First-principles data

formula	symmetry	functional	remark	energy of mixing from Ba2SiTe4 and Ba2GeTe4 in the P21/m structure [meV/atom]
Ba4SiGeTe8	Pm	rSCAN	doubtful: it includes the strain energy of another functional's geometry	0.493